- Cs4BeBiSb (R3m): HSE computed direct gap Eg^dir 1.65 eV, computed band gap with SOC 1.29 eV
- CaP3NOF18 (P1): HSE computed direct gap Eg^dir 4.38 eV
- Li3Be3As2P (Cmcm): HSE computed direct gap Eg^dir 2.18 eV
- BaPt4Si6P6 (R-3): HSE computed direct gap Eg^dir 0.15 eV
- SbCl2F (Pnma): HSE06+D3 computed direct gap Eg^dir 4.62 eV, crystallographic density Dx 3.62 g/cm^3, energy above the convex hull of competing phases 28 meV atom⁻¹
- GeSi2 (R-3m): HSE computed direct gap Eg^dir 1.57 eV
- TiTaIrPtSi2 (Pmm2): HSE computed direct gap Eg^dir 1.75 eV, crystallographic density Dx 10.99 g/cm^3
- MgNiB8O14 (Amm2): r2SCAN+U computed direct gap Eg^dir 3.63 eV
- RbErSbF7 (Cmcm): HSE (remark: 4f levels left out) computed direct gap Eg^dir 5.97 eV
- GeSi2N4 (Cc): HSE computed direct gap Eg^dir 5.45 eV, computed band gap with SOC 5.38 eV
- SnSi5 (P-3m1): HSE computed direct gap Eg^dir 0.77 eV
- ZrI2 (P6_3/mmc): HSE06+D3 computed direct gap Eg^dir 1.42 eV, computed band gap with SOC 0.68 eV, crystallographic density Dx 6.74 g/cm^3, energy above the convex hull of competing phases -84 meV atom⁻¹; vs expt.: ZrI2 (α (β-MoTe2 type), P21/m): band gap 0.1 eV (approximate, electrical)
- DyAlO3 (P63/mmc): HSE (remark: 4f levels left out) computed direct gap Eg^dir 5.63 eV
- Cu2TiO4 (Imma): r2SCAN+U computed direct gap Eg^dir 0.70 eV
- CsSbTe4 (C2/c): HSE computed direct gap Eg^dir 1.04 eV, computed band gap with SOC 0.95 eV
- ThRu2P2 (P3_221): HSE computed direct gap Eg^dir 0.67 eV
- Cs2KSb (P6_3/mmc): HSE06+D3 computed direct gap Eg^dir 1.10 eV, crystallographic density Dx 3.80 g/cm^3, energy above the convex hull of competing phases 30 meV atom⁻¹
- B3ON2F (P212121): HSE computed direct gap Eg^dir 6.00 eV
- CoSc2Ta3O6F12 (P-3): HSE computed direct gap Eg^dir 2.29 eV
- NaCa2ScO4 (I4/mmm): r²SCAN computed direct gap Eg^dir 4.02 eV
- Ni3W4S8Br6 (P312): HSE computed direct gap Eg^dir 2.16 eV
- BeTeO4 (I-4): HSE computed direct gap Eg^dir 5.19 eV, crystallographic density Dx 3.61 g/cm^3
- GdCuO2 (R-3m): r2SCAN+U computed direct gap Eg^dir 3.33 eV, computed band gap with SOC 3.26 eV
- KNaAuSb (Pmmn): HSE computed direct gap Eg^dir 1.10 eV, computed band gap with SOC 0.99 eV
- AgNiCoO4 (P2/m): HSEsol computed direct gap Eg^dir 2.01 eV, crystallographic density Dx 6.10 g/cm^3, energy above the convex hull of competing phases 90 meV atom⁻¹
- Cd4OS3 (Pmn2_1): HSE computed direct gap Eg^dir 1.77 eV
- CsHgGaSe3 (C2/c): HSE computed direct gap Eg^dir 1.95 eV
- WMoS4 (Pmmn): HSE06+D3 computed direct gap Eg^dir 1.98 eV, crystallographic density Dx 6.76 g/cm^3, energy above the convex hull of competing phases -2 meV atom⁻¹; vs expt.: Mo0.5W0.5S2 (alloy, P63/mmc): smallest direct gap 1.86 eV (300 K, A exciton transition energy, exciton binding not added)
- La3SiN4F (Pnma): r2SCANh computed direct gap Eg^dir 3.11 eV, computed band gap with SOC 3.03 eV, crystallographic density Dx 6.54 g/cm^3, energy above the convex hull of competing phases -26 meV atom⁻¹
- In2GeTe (I-42d): HSE computed direct gap Eg^dir 0.50 eV, computed band gap with SOC 0.31 eV
- ZnSb2 (Pna2_1): HSE computed direct gap Eg^dir 1.33 eV
- Na9Ho8F33 (P1): r²SCAN (remark: 4f levels left out) computed direct gap Eg^dir 6.75 eV